First-principles data

Within HSE12, GdAsO4 (space group I41/a) is found to have a magnetic moment per atom of 1.17 Bohr magnetons per atom.
ordered AgGe0.5Si0.5Te2 (space group Ama2) was studied in DFT-r2SCAN, where its E − E(Fmm2 ordering) equals 35.53 meV/atom.
ordered Sn0.2Ge0.8S0.6Te0.4 (space group R3m) (+1.6% biaxial strain in the (0001) plane) was studied in DFT-r2SCAN, where its out-of-plane strain ε_⊥ for the (0001) orientation equals -2.463 %.
ordered Hg0.4Mg0.6Se0.8Te0.2 (space group Imm2) was studied in MACE-MPA-0 (machine-learned potential), where its E_form equals -0.78 eV per atom.